{"formula": "tetragonal Ga₂Se₂Te", "sg": "I4₁md, no. 109", "case": "+1% uniaxial deformation along [001]", "xc": "AM05", "strain energy per atom [meV/atom]": 0.234, "uniaxial normal stress (compression negative) [GPa]": 0.356}
{"formula": "MgZn5S2Se4", "sg": "Cm", "case": "-1% uniaxial strain along [001]", "xc": "r2SCAN meta-GGA", "strain energy per atom [meV/atom]": 0.728, "uniaxial normal stress (compression negative) [GPa]": -1.048}
{"formula": "rhombohedral scandium(III) sulfide (Sc₂S₃)", "sg": "R-3c, no. 167", "case": "+1.6% biaxial strain parallel to (11-20), zero out-of-plane strain", "xc": "MACE-MPA-0 (machine-learned potential)", "strain energy per atom [meV/atom]": 5.846, "average in-plane stress (tensile positive) [GPa]": 2.655}
{"formula": "MgZnO2", "sg": "P-4m2", "case": "-4.5% biaxial strain in the (001) plane", "xc": "rigid-ion Morse (force field)", "strain energy per atom [meV/atom]": 13.75, "average in-plane stress (tensile positive) [GPa]": -4.553}
{"formula": "tetragonal ordered AlSb₀.₅As₀.₅", "sg": "P4/mmm, no. 123", "case": "+2.4% uniaxial deformation along [110]", "xc": "HSE06 hybrid DFT", "remark": "doubtful", "strain energy per atom [meV/atom]": 5.261}
{"formula": "orthorhombic Ag-Au-Sn compound AgAuSn₈", "sg": "C222, no. 21", "case": "-1% equibiaxial strain in (100)", "xc": "HSE06 hybrid DFT", "remark": "doubtful", "strain energy per atom [meV/atom]": 1.334}
{"formula": "trigonal potassium copper iridium hydride (K₂CuIrH₆)", "sg": "P-3m1, no. 164", "case": "+0.5% equibiaxial strain in (0001)", "xc": "DFT (PBEsol)", "strain energy per atom [meV/atom]": 0.030, "average in-plane stress (tensile positive) [GPa]": 0.268}
{"formula": "2H-silicon carbide", "case": "-0.75% equibiaxial strain in (11-20)", "xc": "PET-OMAD-S (machine-learned potential)", "strain energy per atom [meV/atom]": 2.018, "average in-plane stress (tensile positive) [GPa]": -4.191}
{"formula": "In2Al2P3As", "sg": "P-4m2", "case": "+3% uniaxial strain along [110]", "xc": "GFN1-xTB (tight binding)", "strain energy per atom [meV/atom]": 3.595, "uniaxial normal stress (compression negative) [GPa]": 1.675}
{"formula": "LaBi2O4Br", "sg": "P4/mmm", "case": "-1.6% uniaxial strain along [100]", "xc": "r2SCAN+D3(BJ)-ATM", "strain energy per atom [meV/atom]": 1.759, "uniaxial normal stress (compression negative) [GPa]": -1.910}
{"formula": "LiO", "sg": "C2/m", "case": "-2.4% uniaxial strain along [010]", "xc": "DFT-LDA", "strain energy per atom [meV/atom]": 1.531, "uniaxial normal stress (compression negative) [GPa]": -2.189}
{"formula": "rhombohedral Ba₃Sb₂O₈", "sg": "R-3m, no. 166", "case": "+2.4% biaxial strain parallel to (0001), zero out-of-plane strain", "xc": "r2SCAN+rVV10", "strain energy per atom [meV/atom]": 8.722, "average in-plane stress (tensile positive) [GPa]": 3.189}